Calculated properties

| Crystal | Symmetry | Case | Method | Remark | Result |
|---|---|---|---|---|---|
| TaN(001)/a-HfO2/TaN(001) MIM structure with 4.8 added oxygen atoms per nm² | - | O atom (bonded to 2 Ta at 2.01 to 2.09 Å and 1 Hf at 2.14 Å; 1.7 Å into the amorphous HfO2 from the electrode's outer plane) in a stack | PBEsol ΔSCF on r2SCAN geometries | atoms' shifts narrowly missed their lab check; one small model of the interface; the stack has a lower, rebuilt form; the oxide's binding energies are probably too high | core-level O 1s binding energy (from the Fermi level, calibrated to one measured line) 530.81 eV |
| organosilicate glass (SiCOH) with CH2 as a quarter of its bridges (modelled as Si32C16O48H32) | - | one H2 molecule | transition-state theory on PBE0-D3(BJ) on r2SCAN+rVV10 geometries | not checked against measurements; the glass is a bond-switching model; uncertain by an order of magnitude or more; a real film may be far more permeable; in some cells the top is approximate, as no saddle converged | log10 of the permeability in mol/(m s Pa) (dilute gas, 25 °C, median over 5 cells) -17.1; log10 of the permeability in mol/(m s Pa) (dilute gas, 200 °C, median over 5 cells) -15.3; log10 of the permeability in mol/(m s Pa) (dilute gas, 400 °C, median over 5 cells) -14.4 |
| the aqueous reaction HCl + Si(OH)2(OSiH3)2 → SiH3(OH) + SiCl(OH)2(OSiH3) | - | undissociated molecules at 1 mol/L in pure water, no explicit solvent | ωB97M-V/SMD//B3LYP-D4 | checked against only a few measurements | Gibbs energy of reaction at 25 °C 17.8 kJ/mol; electronic energy of reaction 16.7 kJ/mol |
| tetragonal (P42/nmc) ZrO2:Co with Co at a cation-site fraction of 6.25% and compensating V_O at an O-site fraction of 3.12% | - | stress-free, one quasi-random Zr30Co2O62 cell | r2SCAN+rVV10 | this method missed its lab check | energy relative to the polar Pca21 phase -17.3 meV per formula unit |
| zinc-blende AlAs | F-43m | interstitial H, charge -1, C2v symmetry, local vibrational mode: the 4th highest of 4, mostly of atoms other than the defect's H, in a phonon gap | r2SCAN | its lab check passed, but had no case like this; the cell may be too small | harmonic wavenumber 239 cm-1 |
| bare Cu(111) slab | - | full inhibitor layer of diethyl sulfide (bound by Et2S → C4H9S* + ½ H2), 1.48 nm² cell, 2.7 molecules per nm² | rev-vdW-DF2//r2SCAN+rVV10 | r2SCAN+rVV10 missed its lab check on layers' densities and losses; the full layer is unfavourable at 200 °C and 100 Pa | mean reaction energy per molecule -0.01 eV; reaction energy of putting back the most weakly held molecule 0.07 eV |
| fluorinated alpha-Al2O3(0001), 15.3 F/nm² | - | reaction Al* + F* + Si(CH3)3(OCH3)(g) → Al(OCH3)* + SiF(CH3)3(g) at a top Al atom (originally bonded to 3 O and 3 F), 1.37 nm² cell | RPBE//r2SCAN+rVV10 | not checked against measurements | reaction energy of the ligand's uptake -0.13 eV |
| diamond cubic elemental silicon | Fd-3m | Se–F defect pair (Se_Si–F_i), charge +1, atom: Si with 3 Si at 2.35 to 2.36 Å and 1 Se at 2.41 Å, 2.4 Å from the defect | r2SCAN ΔSCF | such values missed their lab check; one k-point can split like atoms by about 0.3 eV; the frozen core may make Si's shifts 10 to 20% too large | core-level Si 2p binding-energy shift (relative to the perfect crystal) 0.87 eV; initial-state part of the Si 2p shift (relative to the perfect crystal) 0.95 eV; final-state (screening) part of the Si 2p shift (relative to the perfect crystal) -0.08 eV |
| polar o-HfO2 with 3.12% of the cations replaced by Mg and 1.56% of the O sites left vacant as compensation | - | (111) film at -1% biaxial strain, one quasi-random Hf31MgO63 cell, lowest unconstrained path found for polarization reversal in 32 formula units | r2SCAN | not checked against measurements | switching barrier 29.6 meV per formula unit |
| amorphous oxide with a metal composition of In:Ga:Zn = 1:3:2 | - | Ga atom (bonded to 4 O at 1.83 to 1.90 Å) (the higher in coupling of 2 such), defect-free, quenched sample 1 | HSE06 on r2SCAN geometries | such values missed their lab check; a learned potential made the glass | quadrupole coupling C_Q of ⁷¹Ga 14.8 MHz |
| LaSn2 | Cmmm | r2SCAN structure, axes a < c < b | r2SCAN + SOC + Boltzmann transport with a constant mean free path | the same calculation in r2SCAN missed its lab check | ordinary weak-field Hall coefficient at 295 K (negative if electron-like) (field along a) 9.87 ×10⁻¹⁰ m³/C; ordinary weak-field Hall coefficient at 295 K (negative if electron-like) (field along b) -4.15 ×10⁻¹⁰ m³/C; ordinary weak-field Hall coefficient at 295 K (negative if electron-like) (field along c) 4.50 ×10⁻¹⁰ m³/C; ordinary weak-field Hall coefficient at 295 K (negative if electron-like) (averaged over directions) 3.40 ×10⁻¹⁰ m³/C |
| amorphous In-Ga-Zn oxide (In:Ga:Zn = 5:1:3) | - | mean spectrum of 8 random O atoms, defect-free, quenched sample 4, 1 eV broadening, energy scale calibrated to ZnO's measured peak | r2SCAN with a full core hole | not checked against measurements; a learned potential made the glass | peak cross-section of the O K-edge absorption (1st of 2 peaks) 0.94 Mb; peak cross-section of the O K-edge absorption (2nd of 2 peaks) 0.78 Mb |
| CdI2-type hafnium(IV) sulfide | - | Ge substitutional on Hf | r2SCAN+rVV10 with HSE06 band edges | a charge may not be stable; such peaks were too low in GaN | emission peak if radiative (hole capture at charge -1) 0.75 eV |
| anatase-type TiO2 containing 2 interstitial H and 1 Ti-site Sr for every 16 formula units | - | lowest arrangement found, stress-free, space group C2 | r2SCAN+rVV10 | not checked against measurements | mean bond length of Ti 1.940 Å; effective coordination number of Ti 5.7; mean bond length of Sr 2.388 Å; effective coordination number of Sr 6; mean bond length of H 0.970 Å; effective coordination number of H 1 |
| SiO2 film on Si3N4 | - | Si atom (bonded to 4 O at 1.58 to 1.75 Å; 2.6 Å from the defect's centre; 1.2 Å into the amorphous SiO2 from the interface) at an O vacancy (charge +2; 2.7 Å into the amorphous SiO2 from the interface) in a stack | r2SCAN ΔSCF on HSE06 geometries | atoms' shifts narrowly missed their lab check; one small model of the interface; a final state kept from drawing electrons into an empty level; the frozen core made Si's shifts 12% too large in test molecules; includes this model's interface dipole | core-level Si 2p binding-energy shift (relative to the mean line inside the amorphous Si3N4 without the defect) 3.84 eV |
| an extra Na atom in amorphous SiO2 of ordinary density, built by bond switching | - | charge 0, mean over cells | DD-PBE0 on r2SCAN geometries | not checked against measurements; the glass is a bond-switching model; charge or spin leaves the guest in some cells; an electronic state is unsure | barrier to migrate 10 Å from its lowest site 0.38 eV |